| formula | space group | method | high-frequency dielectric constant ε∞ (r2SCAN) |
|---|---|---|---|
| monoclinic Ag₄In₄TeO₃₂Se₇ | Cm | r2SCAN meta-GGA | 3.28 |